DFT results

When MoO3·2H2O (space group P1) is calculated with HSE06, on the structure from r2SCAN+rVV10, of the electrons alone, at long wavelengths, the refractive index in HSE06 is 1.782 and the birefringence in HSE06 is 0.307. In the lab, MoO3(H2O)2 (sidwillite, P21/c) shows a refractive index of 2.38 (at 589 nm, greatest principal value).

We ran HSE06, on the structure from r2SCAN+rVV10, of the electrons alone, at long wavelengths on monoclinic wolframite scandium niobate and found that its refractive index in HSE06 is 2.145 and its birefringence in HSE06 is 0.112.

We ran HSE06, on the structure from r2SCAN+rVV10, of the electrons alone, at long wavelengths on sodium tetrafluoroaluminate (space group Cmcm) and found that its refractive index in HSE06 is 1.344 and its birefringence in HSE06 is 0.005.

We ran HSE06, on the structure from r2SCAN+rVV10, of the electrons alone, at long wavelengths on defect chalcopyrite CdAl2Te4 (space group I-4) and found that its refractive index in HSE06 is 2.641 and its birefringence in HSE06 is 0.005.

We ran HSE06, on the structure from r2SCAN, of the electrons alone, at long wavelengths on B2 Ba2 Ca1 O6 (space group R-3m) and found that its refractive index in HSE06 is 1.768 and its birefringence in HSE06 is 0.123.

When Br5 Cl3 Ta1 Tl1 (space group P1) is calculated with HSE06, on the structure from r2SCAN+rVV10, of the electrons alone, at long wavelengths, the refractive index in HSE06 is 2.095 and the birefringence in HSE06 is 0.404.

We ran HSE06, on the structure from r2SCAN, of the electrons alone, at long wavelengths on Sr4SnO6 (space group R-3c) and found that its refractive index in HSE06 is 1.865 and its birefringence in HSE06 is 0.035.

We ran HSE06, on the structure from r2SCAN, of the electrons alone, at long wavelengths on Pd1 Pt1 S2 (space group Pmmm) and found that its refractive index in HSE06 is 3.316 and its birefringence in HSE06 is 0.779.

We ran HSE06, on the structure from r2SCAN, of the electrons alone, at long wavelengths on trisodium phosphate (space group Pnma) and found that its refractive index in HSE06 is 1.481 and its birefringence in HSE06 is 0.005. As measured, Na3PO4 (P-421c) has a refractive index of 1.499 (at 589 nm, middle principal value).

When cubic perovskite cesium tantalate is calculated with HSE06, on the structure from r2SCAN, of the electrons alone, at long wavelengths, the refractive index in HSE06 is 2.287 and the birefringence in HSE06 is 0.000.

We ran HSE06, on the structure from r2SCAN, of the electrons alone, at long wavelengths on lithium calcium silicate (space group I-42m) and found that its refractive index in HSE06 is 1.679 and its birefringence in HSE06 is 0.019.

We ran HSE06, on the structure from r2SCAN, of the electrons alone, at long wavelengths on Ni1 P4 Si3 (space group P-43m) and found that its refractive index in HSE06 is 3.739 and its birefringence in HSE06 is 0.000.